Calculated properties

[r2SCAN+rVV10] freestanding ZrO2 membrane with (111) faces and 2 cation layers, derived from the polar oIII polymorph (Pca2_1), polar axis c, with 1 × (OH⁻ added on the positive face and H⁺ added on the negative face) per 46 Å² cell (remark: the same calculation in HSE06 missed its lab check; sensitive to the arrangement of H; the k-mesh can miss a band edge): ionisation energy I from bulk Ev at the surface with positive bound charge = 6.88 eV, IP (bulk VBM, P⁻ surface) = 6.56 eV
[r2SCAN+rVV10] freestanding Hf0.5Zr0.5O2 membrane with (011) faces and 8 cation layers, derived from the polar oIII polymorph (Pca2_1), polar axis c, Hf and Zr in alternate planes, in-plane lattice relaxed, with areas as cut, with 1 × (OH⁻ added on the positive face and H⁺ added on the negative face) per 37 Å² cell (remark: the same calculation in HSE06 missed its lab check; sensitive to the arrangement of H; the k-mesh can miss a band edge): ionisation energy I from bulk Ev at the surface with positive bound charge = 7.31 eV, IP (bulk VBM, P⁻ surface) = 6.31 eV
[one-shot HSE06 on r2SCAN+rVV10 orbitals and geometries] freestanding HfO2 membrane with (100) faces and 6 cation layers, derived from the polar oIII polymorph (Pca2_1), polar axis c, with 2 HCl taken up on each face per 25 Å² cell (remark: not checked against measurements; sensitive to the arrangement of H; the k-mesh can miss a band edge): IP (average of both sides) = 8.58 eV, depth of the conduction band minimum below the vacuum level, averaged over both faces = 3.33 eV, calculated band gap (counting any surface states) = 5.2 eV